## aluminium antimonide (AlSb) (space group F$\bar{4}$3m), -3.6% biaxial strain parallel to (001), zero out-of-plane strain
DFT (PBE) results
energy relative to the unstrained cell: 30.23 meV/atom
mean in-plane stress, positive in tension: -4.769 GPa